(Sc, Ta) co-doped TiO2 in the α-PbO2 structure (1 Sc and 1 Ta on Ti sites per 8 f.u.), most stable of the configurations tested, unstressed; DFT (LDA) (remark: the same calculation in r2SCAN+rVV10 missed its lab check; these methods wrongly put other TiO2 phases below rutile; the α-PbO2-type cell's phonons weren't tested); relative phase energy E − E(rutile) -36.3 meV per formula unit
Si2H6* dissociation to SiH3SiH2* and H* on N(CH3)2-precovered (3.7 nm⁻²), Si-terminated C54-TiSi2(111), surface cell area 1.36 nm²; harmonic transition-state theory on r2SCAN+rVV10//rev-vdW-DF2 (remark: the same calculation in rev-vdW-DF2 missed its lab check on clean surfaces' barriers; the layer rearranges into a higher form than its reference, and a lower one may exist; the barrier may be far too high, as the top wasn't joined to the reactant; no saddle, as the path falls straight to the products); lg(k_rev/s⁻¹) at 300 °C, site-normalised, unit coverages 1.7; log10 of the reactive sticking probability at 300 °C, assuming no blocking by the layer -9.2
complex of a regular Si–Si bond and added H close to the Si(001)–SiO2 interface (structural model 3), in the silicon, 1.6 Å away from interface 1; HISS (remark: one site in one model; the passivant doesn't stay bonded at the defect; the defect moves or rebonds away from this site; the same calculation in HSE06 missed its lab check); E(+1/0) − EV, with EV of Si 0.44 eV; E(0/-1) − EV, with EV of Si 1.36 eV
Cl⁻ production by DEA to gas-phase TiCl2Br2 with TiClBr2 as the neutral fragment; CCSD(T)//ωB97X-D3(BJ) (remark: not checked against measurements; some of this molecule's thresholds have a large triples correction); thermochemical reaction threshold ΔE(0 K) 0.47 eV
N absorbed interstitially just under the Al-terminated (001) surface of CuAl2 (θ phase), weakest-bound N at 9.6 atoms/nm² (7/cell), most stable site at 2.15–4.3 Å depth, others still adsorbed; rev-vdW-DF2 (remark: the layer reconstructs the surface, and other reconstructions may be lower; a whole plane shifted sideways, so it may depend on the slab's size; metastable, as a structure with another adatom moved lies lower); Δr_max of the host atoms (due to all N in the cell) 1.40 angstrom; energy needed to deform the host lattice to accommodate all N atoms in the cell 3.36 eV
tantalum carbide (TaC) (#225), Au-on-C substitution, chemical-potential range limited by precipitation of the pure elements or by vacancies forming spontaneously, without other compounds as competing phases; RPBE on r2SCAN geometries (remark: not checked against measurements); E_sol(Au), Ta-rich, μ_Au = E_bulk(Au) 4.97 eV; E_sol(Au), C-rich, μ_Au = E_bulk(Au) 5.39 eV
bond-breaking attack by aqueous F⁻, with NH4⁺ present, on the Si–O bond of the low-k SiOCH model cluster Si(CH3)3–OSiH3, alternative to the most favorable pathway found, direct with no intermediate adduct, 3 additional explicit H₂O, 1 M preformed etchant complex; PBE0-D3(BJ)/SMD//B3LYP-D4 (remark: this method missed its lab check); maximum Gibbs energy rise from the reactants or any minimum to a later transition state at 25 °C 89.7 kJ mol⁻¹
amorphous Si3N4 surface with 4.3 NH2 and 4.3 NH groups per nm², Br atom (no bond to the surface; accepting 3 H bonds from N) of reacted HBr (split into Br (with no bond to the surface) and H (on N)), surface coverage 0.86 nm⁻²; r2SCAN+rVV10 (remark: one small patch, and a learned potential made the glass; the surface is metastable, as it has a lower form; other products may be lower); shortest H-bond length H···A (accepted from N) 2.27 angstrom; height z (z = 0 at the top heavy atom of the adsorbate-free surface) 0.8 angstrom